Simulation summary

Within r2SCAN+rVV10, Zr-doped orthorhombic Pbcn HfO₂ with 75% of cation sites doped (zero stress, one Zr₂₄Hf₈O₆₄ special quasirandom structure (SQS)) is found to have an effective coordination number (ECN) of Zr of 5.8, a mean bond distance of Zr to its bonded neighbours of 2.096 Å, an effective coordination number (ECN) of Hf of 5.8, a mean bond distance of Hf to its bonded neighbours of 2.082 Å, an effective coordination number (ECN) of O of 2.9 and a mean bond distance of O to its bonded neighbours of 2.092 Å.

P21/c-ZrO₂ (in-plane cell vectors of the polar phase's (001) plane scaled by +1% biaxial strain, own orientation of lowest energy) was studied in r2SCAN+rVV10, where its effective coordination number (ECN) of Zr equals 6.8, its mean bond distance of Zr to its bonded neighbours equals 2.150 Å, its effective coordination number (ECN) of O equals 3.4 and its mean bond distance of O to its bonded neighbours equals 2.150 Å.

Within r2SCAN+rVV10, tetragonal ZrO₂ in P42/nmc with non-compensating O vacancies at 3.12% of the O sites (lattice-matched to the (001) plane of the polar phase at 0% biaxial strain, in its own lowest-energy orientation, Zr₃₂O₆₂ supercell) is found to have an effective coordination number (ECN) of Zr of 6.3, a mean bond distance of Zr to its bonded neighbours of 2.149 Å, an effective coordination number (ECN) of O of 3.2 and a mean bond distance of O to its bonded neighbours of 2.148 Å.

perovskite BaZrO3 ((001) film at -3% biaxial strain, space group I4/mcm) was studied in r2SCAN+rVV10 (remark: not checked against measurements), where its ECN of Zr equals 5.9, its largest deviation of Zr from its ideal lattice site equals 0.00 Å and its largest deviation of O from its ideal lattice site equals 0.30 Å.